According to the study of adsorption in HSE06 (starting from r²SCAN's structures), the (10-2) surface of monoclinic Ba3CdSi2 [P2_1/c] has an adsorption energy of O by HSE06 of -1.50 eV and an adsorption energy of O less that of S by HSE06 of 0.77 eV.